## Ca3GaO [Pm-3m], under biaxial strain of -0.8% in the (001) plane
DFT-HSE06 results
calculated band gap: 0.00 eV

## As2Te2Se [Immm]
HISS results
mean atomic volume: 25.8 A^3/atom

## AuCu3Zn4 [P4/mmm]
PET-OMat-S (machine-learned potential) results
remark: without LO-TO splitting
top zone-centre optical mode: 198 1/cm

## InGa3Sb2As2 [R3m]
DFT (LDA) results
E_f: -0.19 eV per atom